compound; symmetry; case; functional; remark; result
Ti4Sn14IrSbO40; P-1, No. 2; -; r2SCANh; -; formation energy from the elements -2.1 eV per atom
CaBe2As2; I4/mmm, No. 139; -; r2SCAN+rVV10; -; calculated energy gap 0.9 eV
V10FeAl; P-3m1, No. 164; -; DFT (r2SCAN); -; "maximum local moment m_max 1.81 μ_B; saturation magnetic polarisation J_s 0.00 T; magnitude of the spin polarisation P at the Fermi energy 0.00 %"
Na3TeF; Pm-3m, No. 221; -; DFT (r2SCAN); -; "shear modulus 24 GPa; Young's modulus E 57 GPa"
(010) Ca4Ni3O10 surface; P2_1/c, No. 14; -; DFT (r2SCAN); on (010), C next to Ni, H to O; dissociative adsorption energy of CH4 (adjacent fragments) with the functional used in this run -1.29 eV
LiZn4Ga; P2_1/m, No. 11; -; r2SCAN+rVV10; -; formation energy from the elements -0.1 eV per atom
Sr10Sb2Te7; I-4m2; -; r2SCAN+rVV10; -; volume per atom 38 Å^3/atom
CaSmAlSiO6; R3, No. 146; -; DFT (r2SCAN); -; "mass per unit volume 5.80 g/cc; E_hull (compound itself excluded from the hull) 81 meV atom⁻¹"
B3AsP2; Cmc21; (110) surface; DFT (r2SCAN); -; surface energy γ 1.5 J/m2
(100) Co4N surface; Pm-3m, No. 221; -; DFT (r2SCAN); -; E_ads(H) from r2SCAN -0.79 eV
Nb3Re2Sb2; I4/mmm; -; DFT (r2SCAN); -; volume per atom 20 Å^3/atom
Ti3O4; P1, No. 1; -; r2SCAN+U; -; formation energy from the elements -2.9 eV per atom
Li2V6C11; Fmmm, No. 69; -; DFT (r2SCAN); -; "mass per unit volume 3.95 g/cc; E_hull (compound itself excluded from the hull) 112 meV atom⁻¹; cohesive energy per atom 6.34 eV per atom; total DOS at the Fermi energy 0.43 per eV per atom"
TiNi14Si; P4/mmm, No. 123; -; DFT (r2SCAN); -; average vacancy-set energy 1.07 eV
Sn3Ge19Si4; R3, No. 146; -; r2SCAN+rVV10; -; "mass per unit volume 5.07 g/cc; E_hull (compound itself excluded from the hull) 28 meV atom⁻¹; cohesive energy per atom 4.08 eV per atom"
(001) K2HfO3 surface; Immm, No. 71; -; r2SCAN+rVV10; -; surface energy γ 0.3 J/m2